Simulation summary

We ran DD-r²SCANH with spin-orbit coupling on spinel Mg₂GeO₄ and found that its DD-r²SCANH Eg(min. direct) − Eg(fundamental) is 0.00 eV.
We ran DD-r²SCANH with spin-orbit coupling on PbHfO₄ (lead hafnium oxide) (space group I4₁/a, tetragonal) and found that its DD-r²SCANH Eg(min. direct) − Eg(fundamental) is 0.00 eV.
We ran DD-r²SCANH with spin-orbit coupling on Li₄TeO₅ (space group P1̄, triclinic) and found that its DD-r²SCANH Eg(min. direct) − Eg(fundamental) is 0.19 eV.